r²SCAN predicts that AlIn14Sb3As12(243) surface (P1, no. 1) has a surface energy of 0.55 J/m². r²SCAN+rVV10 predicts that Hg10GeTcSe4S8 (Pc, no. 7) has a largest atomic moment of 2.95 μB, a magnetisation of 0.00 T and a lead of parallel spins over the best other order of -26 meV per magnetic atom.